DFT results

diamond cubic silicon (space group Fd-3m), Te-N pair (Te_Si–N_i), charge state +1, Cs symmetry | PBEsol at r²SCAN's lattice | mean bond length d_N–Si from the defect N to its 3 nearest Si atoms (64-atom host supercell, 1×1×1 k-mesh) 1.740 Å
4H-silicon carbide, N-S pair (N_C–S_C), 4H host, defect with charge +1 and Cs point-group symmetry | PBEsol at r²SCAN's lattice | mean bond length d_N–Si from the defect N to its 3 nearest Si atoms (96-atom host supercell, 1×1×1 k-mesh) 1.861 Å